{"compound": "diamond cubic Si", "space_group": "Fd-3m", "system": "interstitial Pd, neutral", "method": "HSE06 (partly with r²SCAN force constants) + T-matrix and Boltzmann transport", "remark": "the same calculation in r2SCAN missed its lab check; rough, as an atom is too loosely held to be harmonic", "defect concentration at which κ_latt(300 K) is 10% below its defect-free value [per cm³]": 2.3e+18, "defect concentration at which κ_latt(300 K) is 50% below its defect-free value [per cm³]": 5.1e+19}
{"compound": "zinc-blende ZnSe", "system": "H_{Se}, q = +1, H relaxed off-site, no electron–phonon scattering", "method": "r²SCAN + T-matrix and Boltzmann transport", "remark": "this method missed its lab check on dopants that give free carriers; the defect's scattering is probably a little low", "defect concentration at which κ_latt(300 K) is 10% below its defect-free value [per cm³]": 9.1e+18, "defect concentration at which κ_latt(300 K) is 50% below its defect-free value [per cm³]": 1.3e+20}
{"compound": "monoclinic Ga2O3", "system": "Au_{Ga}, oct. Ga site, uncharged, direction-averaged", "method": "r²SCAN + T-matrix and Boltzmann transport", "remark": "this method missed its lab check", "defect concentration at which κ_latt(300 K) is 10% below its defect-free value [per cm³]": 3.4e+19, "defect concentration at which κ_latt(300 K) is 50% below its defect-free value [per cm³]": 5.7e+20}
{"compound": "GaInZnO4", "space_group": "No. 160", "system": "Si_{Zn}, ordered cell, q = +2, no phonon-electron scattering, isotropic average", "method": "HSE06 (partly with r²SCAN force constants) + T-matrix and Boltzmann transport", "remark": "the same calculation in r2SCAN missed its lab check on dopants that give free carriers; the defect's scattering is probably a little low; the real, disordered material conducts heat much less well", "defect concentration at which κ_latt(300 K) is 50% below its defect-free value [per cm³]": 4.1e+20}
{"compound": "baddeleyite-type HfO2", "system": "Mg_{Hf}, spin-1/2 defect with q = +1, phonon-electron scattering omitted, mean over crystal directions", "method": "HSE06 (partly with r²SCAN force constants) + T-matrix and Boltzmann transport", "remark": "the same calculation in r2SCAN missed its lab check on dopants that give free carriers; the defect's scattering is probably a little low; leaves out scattering by the defect's spin or reorientation; the host's anharmonic force constants fit less well than usual", "defect concentration at which κ_latt(300 K) is 10% below its defect-free value [per cm³]": 2.1e+19, "defect concentration at which κ_latt(300 K) is 50% below its defect-free value [per cm³]": 3.2e+20}
{"compound": "cubic BN", "system": "Ti_{i}, charge state q = 0", "method": "HSE06 (partly with r²SCAN force constants) + T-matrix and Boltzmann transport", "remark": "the same calculation in r2SCAN missed its lab check; from a small supercell, whose images affect the defect strongly", "defect concentration at which κ_latt(300 K) is 10% below its defect-free value [per cm³]": 2.4e+18, "defect concentration at which κ_latt(300 K) is 50% below its defect-free value [per cm³]": 3.5e+19}
{"compound": "wurtzite BeO", "space_group": "No. 186", "system": "B_{i}, q = +3, without phonon-carrier scattering, orientational average", "method": "HSE06 (partly with r²SCAN force constants) + T-matrix and Boltzmann transport", "remark": "the same calculation in r2SCAN missed its lab check on dopants that give free carriers; the defect's scattering is probably a little low", "defect concentration at which κ_latt(300 K) is 10% below its defect-free value [per cm³]": 5e+18, "defect concentration at which κ_latt(300 K) is 50% below its defect-free value [per cm³]": 6.1e+19}
{"compound": "zinc-blende InP", "system": "Ni_{i}, net charge: +1, unpaired electrons: 1, free-carrier scattering omitted", "method": "HSE06 (partly with r²SCAN force constants) + T-matrix and Boltzmann transport", "remark": "the same calculation in r2SCAN missed its lab check on dopants that give free carriers; the defect's scattering is probably a little low; leaves out scattering by the defect's spin or reorientation; from a small supercell, whose images affect the defect strongly", "defect concentration at which κ_latt(300 K) is 10% below its defect-free value [per cm³]": 1.9e+18, "defect concentration at which κ_latt(300 K) is 50% below its defect-free value [per cm³]": 3.9e+19}
{"compound": "cubic diamond (C)", "system": "Cr_{C}, net charge: +1, unpaired electrons: 1, free-carrier scattering omitted", "method": "r²SCAN + T-matrix and Boltzmann transport", "remark": "this method missed its lab check on dopants that give free carriers; leaves out scattering by the defect's spin or reorientation; rough, as its electronic state depends on the k-points; sensitive to a small gap between the defect's levels", "defect concentration at which κ_latt(300 K) is 10% below its defect-free value [per cm³]": 1e+18, "defect concentration at which κ_latt(300 K) is 50% below its defect-free value [per cm³]": 1.6e+19}
{"compound": "zinc-blende GaSb", "space_group": "No. 216", "system": "Ga vacancy, q = -3, no scattering by free electrons or holes", "method": "PBEsol (partly with r²SCAN force constants) + T-matrix and Boltzmann transport", "remark": "the same calculation in r2SCAN missed its lab check on dopants that give free carriers; the defect's scattering is probably a little low; from a small supercell, whose images affect the defect strongly; the host's gap nearly or wholly closes in this functional; a lower structure may have been missed; this charge state may not be the stable one", "defect concentration at which κ_latt(300 K) is 10% below its defect-free value [per cm³]": 2.9e+18, "defect concentration at which κ_latt(300 K) is 50% below its defect-free value [per cm³]": 4.3e+19}
{"compound": "zinc-blende SiC", "system": "Pt_{i}, q = +2, no scattering by free electrons or holes", "method": "r²SCAN + T-matrix and Boltzmann transport", "remark": "this method missed its lab check on dopants that give free carriers; the defect's scattering is probably a little low; may not be converged in the phonon mesh", "defect concentration at which κ_latt(300 K) is 10% below its defect-free value [per cm³]": 1.5e+18, "defect concentration at which κ_latt(300 K) is 50% below its defect-free value [per cm³]": 2.5e+19}
{"compound": "zinc-blende InAs", "space_group": "No. 216", "system": "Al_{i}, q = +3, no scattering by free electrons or holes", "method": "r²SCAN + T-matrix and Boltzmann transport", "remark": "this method missed its lab check on dopants that give free carriers; the defect's scattering is probably a little low; the host's gap nearly or wholly closes in this functional", "defect concentration at which κ_latt(300 K) is 10% below its defect-free value [per cm³]": 7.3e+18, "defect concentration at which κ_latt(300 K) is 50% below its defect-free value [per cm³]": 1.5e+20}
{"compound": "zinc-blende AlP", "space_group": "F-43m", "system": "interstitial B, charge +1, no free-carrier scattering", "method": "HSE06 (partly with r²SCAN force constants) + T-matrix and Boltzmann transport", "remark": "the same calculation in r2SCAN missed its lab check on dopants that give free carriers; the defect's scattering is probably a little low; from a small supercell, whose images affect the defect strongly", "defect concentration at which κ_latt(300 K) is 10% below its defect-free value [per cm³]": 4.3e+18, "defect concentration at which κ_latt(300 K) is 50% below its defect-free value [per cm³]": 7.5e+19}
{"compound": "cubic In2O3", "system": "Ba_{In}, indium site of S6 point symmetry, charge q = -1, scattering from mobile carriers omitted", "method": "HSE06 (partly with r²SCAN force constants) + T-matrix and Boltzmann transport", "remark": "the same calculation in r2SCAN missed its lab check on dopants that give free carriers; the defect's scattering is probably a little low; rough, as an atom is too loosely held to be harmonic", "defect concentration at which κ_latt(300 K) is 10% below its defect-free value [per cm³]": 3.9e+19, "defect concentration at which κ_latt(300 K) is 50% below its defect-free value [per cm³]": 7.2e+20}
{"compound": "zinc-blende ZnTe", "system": "Si_{Te}, q = -2, no scattering by free electrons or holes", "method": "PBEsol (partly with r²SCAN force constants) + T-matrix and Boltzmann transport", "remark": "the same calculation in r2SCAN missed its lab check on dopants that give free carriers; the defect's scattering is probably a little low; the change in the bonds probably reaches beyond the atoms calculated", "defect concentration at which κ_latt(300 K) is 10% below its defect-free value [per cm³]": 2.7e+19, "defect concentration at which κ_latt(300 K) is 50% below its defect-free value [per cm³]": 3.3e+20}